* Al3 Ge2 La1 (P6_3/mmc), Si incorporated on the Al sublattice (Si(Al)) (7-fold site), site fraction 1/18: GGA-PBEsol energy of substitution 0.3 eV
* orthorhombic BeSiN2, In incorporated on the Si sublattice (In(Si)), site fraction 1/8: PET-OMat-S (machine-learned potential) energy of substitution 5.7 eV
* Cd2 S1 Se3 Zn2 (Amm2), Bi incorporated on the Se sublattice (Bi(Se)) (site 2 of 2), site fraction 1/12: GGA-PBEsol energy of substitution 2.7 eV
* Hf4ZnN3 (P63/mmc), C substituting for N (site 2 of 2), 1 in 18: N12 (remark: doubtful: it includes the strain energy of another functional's geometry) energy of substitution 1.1 eV